DFT results

| formula | symmetry | system | functional | remark | result |
|---|---|---|---|---|---|
| gaseous Hf(MeCp)2 | - | name: bis(methylcyclopentadienyl)hafnium | ωB97M-V//ωB97X-D3(BJ) | a ground state's spin is unsure | energy of the optimised cation relative to the vertically ionised molecule -0.21 eV |
| β-Si3N4(0001) with 6.0 F and 6.0 NH per nm² | - | surface Si atom (bonded to 3 N, and to O of the adsorbate; 1.2 Å below the adsorbate-free surface's top heavy atom) beside reacted Hf(OMe)4 (turned into C4H12FHfO4 (with F from the slab, on Si)), coverage 0.67 per nm² | HSE06 ΔSCF on r2SCAN+rVV10 geometries | its lab check passed, but had no case like this; other products may be lower | Si 2p3/2 core-electron binding energy (CEBE) from the adsorbate-free substrate's vacuum level on a scale anchored to one measured line 107.36 eV; binding energy offset of the silicon 2p3/2 photoemission peak from the substrate's own peak 0.50 eV |
| the aqueous cleavage of the Mo-O bond of MoO2(OH)-OMoO2OH (a cluster model of MoO3) by HF with H3O⁺ | - | 3 further explicit waters, etchant at 1 mol/L, its parts already together, a path on which the metal first binds the new group | LC-ωPBE-D3(BJ)/SMD//B3LYP-D4 | this method missed its lab check; in ωB97M-V/SMD it lies below a neighboring minimum, so is no barrier from that side; includes the metal's uptake of water; the metal may hold too few waters; forms with a further bridge, which can be much lower, were left out | Gibbs free energy of the first transition state (Mo-F bond formation and H transfer) relative to the separated reactants at 25 °C 26.8 kJ/mol; ΔG(separated reactants → Mo-O cleavage TS3) at 25 °C 27.6 kJ/mol |
| amorphous In-Ga-Zn oxide (In:Ga:Zn = 2:1:2) | - | O atom (bonded to 1 In and 3 Zn; 3.42 Å from the defect) at interstitial H (charge -1; as H on metal; nearest metals In at 1.9 Å, In at 2.0 Å, Zn at 3.1 Å, Zn at 3.3 Å and Zn at 3.5 Å) | HSE06 on r2SCAN geometries | such values missed their lab check; a learned potential made the glass; usually not the lowest form at this charge; includes a lasting rearrangement of the glass | NQCC C_Q for ¹⁷O -2.68 MHz |
| hydrogen-passivated Si(100)-2×1 surface with one H bonded to each dimer Si atom | - | reaction Si-H* + SiH3(NSi2H6) → Si-SiH3* + disilazane (ligand exchange on a hydrogen-ended surface), cell area 1.18 nm² | HSE06-D3(BJ)//r2SCAN+rVV10 with a ωB97M-V cluster correction | not checked against measurements | binding energy of the reactant to the surface (negative if bound) -0.60 eV; E(separated products) − E(separated reactants) 0.26 eV; E(adsorbed products before desorption) − E(separated reactants) -0.12 eV; energy of desorption of the volatile reaction product 0.37 eV |
| otherwise uncovered (110) surface of GaAs | - | reaction H* + H* → H2(g) (recombinative desorption) at two top atoms that surface each other across a trough (Ga-H and As-H), 1.35 nm² supercell | transition-state theory on HSE06-D3(BJ)//r2SCAN+rVV10 | r2SCAN+rVV10 missed its lab check on barriers | common logarithm of the reaction rate constant over the barrier (s⁻¹) at T = 400 °C 8.0; common logarithm of the reaction rate constant over the barrier (s⁻¹) at T = 550 °C 8.9; common logarithm of the reaction rate constant over the barrier (s⁻¹) at T = 700 °C 9.6 |
| β-Ga$_2$O$_3$ | - | Pt atom occupying a Ga lattice site (Pt$_\text{Ga}$), at the 4i position with 6 O nearest neighbours at 2.00 Å on average | r²SCAN | the spin is unsure | number of unpaired electrons (q = +2) 1; number of unpaired electrons (q = +1) 0.0; number of unpaired electrons (q = 0) 1; μ_Pt in the PAW sphere at defect charge state q = +2 0.27 μB |
| AlN | P6$_3$mc | substitutional Sb on the Al site at the (11$\bar{2}$0) prismatic stacking fault, 1/2[1$\bar{1}$01] translation, in the 0 charge state | r²SCAN | not checked against measurements | segregation energy at the site closest to the fault plane (negative = bound) -1.582 eV |